DFT results

r2SCAN gives Rh6CoCuGa8 (space group I4/mmm) a mean atomic volume of 13 Å³ per atom.
r2SCAN predicts that hexagonal Mn₅MgSe₆ (space group P6̄2m) has a largest local magnetic moment (spin contribution) of 4.492 Bohr magnetons.
MACE-MPA-0 (machine-learned potential) gives tetragonal Sn₂PbTeSe₂ (space group I4/mmm) a mean atomic volume of 31 Å³ per atom.
r2SCAN predicts that tetragonal RuCs₄O₄(001) surface (space group I4/m) (film thickness 8.8 Å) (remark: not the ground state) has an ionization potential of 2.3 eV.
HSE06 predicts that a Pb-on-Zn substitution (PbZn) in kesterite copper zinc tin sulfide (1 of 4 replaced) has a substitution energy of 2.0 eV.
PBEsol gives LaCdInGaAl4 (space group P4mm) a density of states within about 0.4 eV of the Fermi energy of 0.374 states/eV per atom.
LDA predicts that tetragonal CuMo (space group P4/mmm) has a mean atomic volume of 13 Å³ per atom.
PET-OMat-S (machine-learned potential) gives a neutral W vacancy (VW) in monoclinic Ni₂Pt₂W (space group C2/m) (30-atom supercell, elemental reference states) an energy of formation of 2.9 eV.
rev-vdW-DF2 gives cubic IrMn₃(111) surface (space group Pm3̄m) (film thickness 8.2 Å) (remark: doubtful: it includes the strain energy of another functional's geometry) an E_surf of 2.7 J m-2.
r2SCAN gives cubic Co₄HfY (space group F4̄3m) a density of states within about 0.4 eV of the Fermi energy of 0.779 states/eV per atom, a spin polarization near the Fermi level of -35.37 % and a largest local magnetic moment (spin contribution) of 1.293 Bohr magnetons.
r2SCAN+rVV10 predicts that a neutral S vacancy (site 3 of 6) in Mg3Cd2HgS6 (space group Cm) (36-atom cell, from the pure elements) has an energy of formation of 4.1 eV.
PBEsol+SOC predicts that rhombohedral ErLiS₂(112̄0) surface (space group R3̄m) (film thickness 3.9 Å) has an ionization potential of 5.4 eV.
PBEsol predicts that a thin film exposing the (100) face of TaMg₂N₃ (thickness ≈ 10 Å, indexed as {11-20} in the underlying hexagonal cell, Ca substituted for the outermost Mg) has an average distance from each atom to its closest neighbor of 2.008 Å, a thickness d from the bottommost to the topmost atom of 8.922 Å and a distance from a substituted site to the nearest host atom in the film of 2.284 Å.
HSE06 gives Ga4Al3P7 (space group I-4m2) a calculated largest E_g near the Fermi energy of 2.302 eV and a calculated E_gap (HOMO-LUMO) of 2.302 eV.
BEEF-vdW gives monoclinic Ni₆Sc₂Si(001) surface (space group C2/m) (film thickness 10.7 Å) a density of states within about 0.2 eV of the Fermi energy of 0.605 states/eV per atom.
PBEsol predicts that Ru5Co2 (space group R-3m) has an E_form of 0.2 eV per atom.
SevenNet-0 (machine-learned potential) gives an In-on-Zn substitution (InZn) (site 1 of 3) in trigonal Zn₃Hg₂CdS₆ (space group P3m1) (1 of 12 replaced) a substitution energy of 0.3 eV.
PBEsol predicts that tetragonal pentaniobium trisilicide (space group I4/mcm) has a density of states within about 0.4 eV of the Fermi energy of 0.418 states/eV per atom.
SCAN+rVV10 predicts that a neutral Al-on-P antisite (AlP) (site 3 of 4) in orthorhombic AlIn₅P₆ (space group Pmm2) (24-atom supercell, elemental reference states) (remark: doubtful: it includes the strain energy of another functional's geometry) has an energy of formation of 2.8 eV.
RS-DDH gives a Fe-on-Ga substitution (FeGa) in orthorhombic AlGa₂ScN₄ (space group Cmmm) (1 of 8 replaced) a calculated largest E_g near the Fermi energy of 1.643 eV, a calculated E_gap (HOMO-LUMO) of 1.643 eV, a M_tot per cell of 5 Bohr magnetons and a largest local magnetic moment (spin contribution) of 3.956 Bohr magnetons.
SG4 gives a neutral Ag vacancy (VAg) (next to 11 Ag and 1 Rh) in tetragonal Ag₈Rh (space group I4/mmm) (27-atom supercell) a density of states within about 0.4 eV of the Fermi energy of 0.523 states/eV per atom.
HSE06 gives rhombohedral Ti₃VC₃N(112̄0) surface (space group R3m) (film thickness 4.5 Å) a density of states within about 0.2 eV of the Fermi energy of 0.249 states/eV per atom.
r2SCAN+SOC predicts that the (11-20) surface of LaYGeSe (space group R3m) (4.2 Å film) has a calculated E_g (direct) of 0.833 eV.
BEEF-vdW gives hexagonal Zn₆La₂Ge₃(101̄0) surface (space group P6̄2m) (film thickness 19.7 Å) a vacuum work function of 3.5 eV.
PBEsol predicts that a neutral native In interstitial (Inᵢ) in trigonal SnNiAuIn (space group P3m1) (36-atom supercell) has a density of states within about 0.4 eV of the Fermi energy of 0.432 states/eV per atom.
r2SCAN predicts that a neutral C interstitial (Cᵢ) in AlB2-type niobium diboride (24-atom supercell) has a density of states within about 0.4 eV of the Fermi energy of 0.282 states/eV per atom.
HISS gives tetragonal PdFeYSi₂(100) surface (space group I4̄m2) (film thickness 5.9 Å) a calculated band-gap energy of 0.0 eV.
PBEsol predicts that a neutral Cu vacancy in MgTiCu4 (space group F-43m) (24-atom cell) has a density of states within about 0.4 eV of the Fermi energy of 0.724 states/eV per atom.
PBEsol predicts that a neutral Ni vacancy (VNi) (site 4 of 4) in orthorhombic Ni₉PtMn₂ (space group Cmmm) (24-atom supercell) has a mean outward relaxation of the nearest neighbours around the defect of -0.017 Å and a displacement d_max of the most displaced host atom of 0.097 Å.
vdW-DF3-opt2 predicts that orthorhombic Al₃Ag₇(110) surface (space group Pmm2) (film thickness 9.4 Å) has a density of states within about 0.2 eV of the Fermi energy of 0.328 states/eV per atom.
rMS-RPBEl gives a neutral Al vacancy (VAl) (next to 5 Cu and 3 Ru) in trigonal Al₃Cu₈Ru (space group P3m1) (48-atom supercell, elemental reference states) (remark: doubtful: it includes the strain energy of another functional's geometry) an energy of formation of 2.1 eV.
PBEsol predicts that tetragonal YMg₅Ba₄ (space group P4/mmm) has a K_0 of 21 GPa.